LAK on r²SCAN geometries gives an O atom (bonded to 4 In at 2.09 to 2.19 Å) in a-InZnO (In:Zn = 5:1) (defect-free, melt-quenched sample 2) (remark: such values missed their lab check; a learned potential made the glass) an oxygen-17 quadrupolar coupling C_Q of 1.56 MHz.
PBEsol + transition-state theory with r²SCAN vibrations gives NbSi2 (P6222) (0.2 at.% excess Si) (remark: the same calculation in r2SCAN missed its lab check on diffusion in compounds; a lower path may exist) an activation energy for net-transport (non-tracer) diffusion of Si along the c axis at 300 °C of 2.79 eV, a log₁₀ of the c-axis Si diffusivity for net mass transport (not the tracer diffusivity) in cm²/s at 100 °C of -39.3, a log₁₀ of the c-axis Si diffusivity for net mass transport (not the tracer diffusivity) in cm²/s at 300 °C of -26.2 and a log₁₀ of the c-axis Si diffusivity for net mass transport (not the tracer diffusivity) in cm²/s at 400 °C of -22.5.
r²SCAN+rVV10 predicts that a free-standing (011) film of 8 cation layers cut from polar orthorhombic (Pca21) Hf0.5Zr0.5O2 (polar axis c, Hf and Zr in alternate planes, with 2 H2O taken up on each face per 37 Å² cell) (remark: this method missed its lab check; includes the effect of the field from its faces' net charge; it may have no barrier to the lower form; rough, as the bare film leaves this phase; only metastable) has an average adsorption energy E_ads per H2O molecule, referenced to the clean slab (negative if favourable) of -1.360 eV.
HSE06 on r²SCAN geometries gives an O atom (bonded to 2 In, 1 Ga and 1 Zn at 1.98 to 2.28 Å) in amorphous In-Ga-Zn oxide (In:Ga:Zn = 2:1:2) (defect-free, quenched sample 4) (remark: such values missed their lab check; a learned potential made the glass) an oxygen-17 quadrupolar coupling C_Q of 3.45 MHz.
RPBE ΔSCF on r²SCAN+rVV10 geometries predicts that an F atom (bonded to Mo, and to Ti of the surface; accepting an H bond from O; one of 3 alike) of intact adsorbed MoF6 on O/TiN(111) (1 ML in bulk-continuation N sites, 1/3 of the O present as OH) (surface coverage 1.08 nm⁻²) (remark: not checked against measurements; an idealized termination; may be in another magnetic state; a bond of the surface opens) has a F 1s core-electron binding energy shift (ΔCEBE) relative to F bound to Mo in an isolated MoF6 molecule once the adsorbate-free substrate's work function is added of -4.99 eV.
HSE06 on r²SCAN geometries predicts that a Ga atom (bonded to 4 O; 2.35 Å from the defect) at interstitial H (charge -1; as a hydroxyl; nearest metals Ga at 2.4 Å, In at 2.4 Å, Zn at 2.6 Å, In at 2.8 Å and In at 3.1 Å) in amorphous 10:1:1 indium-gallium-zinc oxide (remark: such values missed their lab check; a learned potential made the glass; metals trap two of the electrons, and in HSE06 such forms are almost never as stable as charge +1; includes a lasting rearrangement of the glass) has a ⁷¹Ga quadrupole coupling constant (C_Q) of 19.7 MHz.
CCSD(T) with measured sublimation enthalpies predicts that the reaction Mo(PhMe)2(g) + 3 NH3(g) → Mo(s) + 11/2 C2H4(g) + 3 HCN(g) has a reaction enthalpy ΔH at T = 298 K of 5.83 eV.
transition-state theory on optB88-vdW//r²SCAN+rVV10 (no better than guessing on published processes) predicts that the initial uptake of tetrakis(dimethylamido)hafnium after the inhibitor pyridine (100 Pa; a layer with a one-molecule gap in each cell wherever it stays) on clean molybdenum (110) versus OH-terminated amorphous HfO2 (6.7 OH/nm²) (precursor pressure at the surface 10 Pa) (remark: r2SCAN+rVV10 missed its lab check on sticking probabilities; first steps on ideal surfaces, not a film's selectivity; one patch of a glass that a learned potential made; this approach missed its lab check on selectivity; uptake on Mo(110) may be too high) has a log10[uptake rate on Mo(110) / uptake rate on HfO2] at 150 °C of -10.4, a log10[uptake rate on Mo(110) / uptake rate on HfO2] at 250 °C of -10.4 and a log10[uptake rate on Mo(110) / uptake rate on HfO2] at 350 °C of -10.3.
ωB97M-V//ωB97X-D3(BJ) predicts that the gas-phase dissociation Zr(OMe)4(OH2)⁻ (in loosely held pieces) → Zr(OMe)4⁻ + H2O (remark: not checked against measurements; the ion is at best metastable) has a ΔE_diss(0 K) of 0.56 eV.
r²SCAN+rVV10 gives the polar Pca2₁ phase of ZrO2 with 3.12 cat.% Ga and F on 1.56% of anion sites (fully relaxed, one Zr31GaO63F SQS, uniform switching through the tetragonal P4_2/nmc structure) a V‡ per cation site of 33.99 Å3 and a calculated band-gap energy (at the transition state) of 4.60 eV.
B3LYP-D4/C-PCM predicts that Zr–O bond cleavage by F⁻ in the zirconium silicate cluster model Zr(OH)3-OSi(OH)3 in aqueous solution (explicit solvation by 3 further H2O, 1 mol dm⁻³ etchant, mechanism in which the metal first coordinates the new ligand) (remark: this method missed its lab check; the metal has fewer neighbors than in many solids, so may react far more easily than its film; the metal may hold too few waters; ωB97M-V's barriers on metals are below measured ones; forms with a further bridge, which can be much lower, were left out) has a Gibbs free energy increase at 25 °C between the two points that define the ωB97M-V barrier of 46.6 kJ mol⁻¹.
DD-RSH-CAM predicts that silicon-site beryllium (Be(Si)) in GeSi3 (#115) (ordered alloy, Wyckoff 2g, site coordination 2 Si + 2 Ge, d_avg = 2.38 Å) (remark: may be too deep; this method missed its lab check) has a (0/1−) thermodynamic transition level above the valence band edge of 0.18 eV, a (0/1−) thermodynamic transition level below the conduction band edge of 0.71 eV, a (1−/2−) thermodynamic transition level above the valence band edge of 0.44 eV and a (1−/2−) thermodynamic transition level below the conduction band edge of 0.46 eV.
r²SCAN ΔSCF on HSE06 geometries predicts that an O atom (bonded to 2 Si at 1.63 to 1.65 Å with an angle of 153°; 3.2 Å from the defect's centre; 0.9 Å into the amorphous SiO2 from the interface) at an N dangling bond (backed by two Si) with Se in place of the N (charge 0; 2.1 Å into the amorphous SiO2 from the interface) in a stack of nitrided SiO2 on Si(001) (remark: atoms' shifts narrowly missed their lab check; one small model of the interface) has an O 1s core-level shift (CLS) referenced to the same atom in the defect-free cell of 0.12 eV.
DFT (r2SCAN) gives an O atom (bonded to 1 In, 1 Ga and 2 Zn; to 2 In and 2 Zn without the defect; 3.44 Å from the defect) at interstitial H (charge +1; as a hydroxyl; nearest metals Zn at 2.3 Å, In at 2.6 Å, Ga at 2.6 Å, Zn at 2.7 Å and In at 3.0 Å) in amorphous InGaZnO4 quenched at 270 K/ps (remark: such values missed their lab check; a learned potential made the glass) an oxygen-17 quadrupolar coupling C_Q of -1.83 MHz and an electric field gradient asymmetry parameter of 0.71.
one-shot HSE06 on r²SCAN+rVV10 orbitals and geometries gives a polar o-phase (Pca21) ZrO2 (111) film with 5 layers of metal ions and vacuum on both sides (biaxially strained by +1.5%, bare surfaces, polar axis [001]) (remark: not checked against measurements; the k-mesh can miss a band edge) an electron affinity E_vac − E_C (bulk E_C, surface with positive bound polarization charge) of 1.82 eV and an electron affinity from the bulk CBM at the negative polar surface of 2.99 eV.
harmonic transition-state theory on rev-vdW-DF2 gives the reaction CH3CNCH3* → CH3NCCH2* + H* on Si-terminated MnP-type RhSi(011) (axes b < a < c) (remark: this method missed its lab check on barriers) a log10 of the forward rate constant in s⁻¹ at 200 °C of 0.9, a log10 of the forward rate constant in s⁻¹ at 300 °C of 2.9, a log10 of the forward rate constant in s⁻¹ at 400 °C of 4.3 and a 300 °C reverse rate constant per site at unit coverages, log10(k/s⁻¹) of 6.3.
DD-RSH-CAM gives an interstitial aluminum atom (Al(i)) in zinc-blende gallium arsenide (remark: a charge may not be stable; a lower state may be missing; this method missed its lab check) a most positive thermodynamically stable charge state of 3 e.
LAK + Landauer transport gives W-doped Σ5 (310)[001] symmetric tilt grain boundary in fcc Cu (on Cu sites, solute coverage 4.95 atoms/nm²) (remark: the same calculation in r2SCAN missed its lab check on pure metals' clean boundaries; may not be converged) a RA_doped − RA_clean of 0.841 fΩ m², a specific resistance of 0.998 fΩ m², an electron reflection coefficient R (mean) of 53.2 % and a ballistic Landauer conductance per unit area of 0.5336 ×10¹⁵ S/m².
HSE06 on r²SCAN geometries predicts that a Zn atom (bonded to 4 O; 3.83 Å from the defect) at an O vacancy holding one H (charge +1; as H on metal; the missing O was bonded to 3 In and 1 Zn; nearest metals Zn at 1.8 Å, In at 2.1 Å, In at 2.5 Å, In at 2.6 Å and Zn at 3.6 Å) in amorphous 3:1:2 indium-gallium-zinc oxide (remark: such values missed their lab check; a learned potential made the glass) has a nuclear quadrupole coupling constant C_Q of ⁶⁷Zn of 13.8 MHz.
r²SCAN+rVV10//rev-vdW-DF2 predicts that bond scission in SiH3SiHSiH3* to give SiH3SiH* and SiH3* on ZrSi2(021) with Si termination (axis convention c < a < b) (remark: not checked against measurements; a bond is so stretched that an adsorbate may be little more than its pieces) has a reaction energy for separately adsorbed reactants and products of -1.02 eV.
r²SCAN+rVV10 predicts that the 180° domain wall on (100) in polar orthorhombic (Pca21) HfO2 (with the tetragonal pattern reversed and the polar layers in register, at -2% biaxial strain across the polar axis) (remark: not checked against measurements) has a DW energy of 178.2 mJ/m², a domain-wall migration barrier for a one-step move of the whole wall, oxygen crossing the cation plane of 47.1 mJ/m², a field that removes the barrier for the whole wall to move at 0 K (with oxygen crossing the cation plane) of 5.0 MV/cm, a ΔP across the domain wall (oxygen crossing the cation plane) of 133.8 μC cm⁻² and an excess length normal to the domain wall of -5 pm.
CCSD(T) with measured sublimation enthalpies gives the reaction Ru(acac)2(CO)2(g) + 2 SiH4(g) → Ru(s) + 2 SiH3OC(CH3)(CHC(CH3)(O))(g) + 1/2 C2H4(g) + CO2(g) (acac: acetylacetonate) a reaction enthalpy ΔH at T = 298 K of -0.92 eV.
DD-r²SCAN gives the nitrogen-vacancy pair (N(O)–V(O)) in rock-salt magnesium oxide (most stable configuration of each charge state) (remark: the supercell may bias an open shell's anisotropy; not checked against measurements) a (dE_f/dε_∥)_min over orientations, (001) biaxial strain, tension positive, q = 0 of -95 meV/%, an upper bound over defect orientations of the formation energy change per unit tensile biaxial strain in the (001) plane, defect charge 0 of -75 meV/%, a strain derivative of the defect formation energy for uniaxial stress along [110] (tensile strain positive), charge state 0, minimum over defect orientations of -44 meV/% and a dE_f/dε for uniaxial stress ∥ [110] (ε > 0 in tension, q = 0, max. over orientations) of -27 meV/%.
optB88-vdW//rev-vdW-DF2 gives CH3C(CH3)NCCHN adsorbed on Co/Si-terminated CoSi(100) (remark: the same calculation in rev-vdW-DF2 missed its lab check) an energy of formation from CH4(g), NH3(g) and H2(g) of 5.31 eV.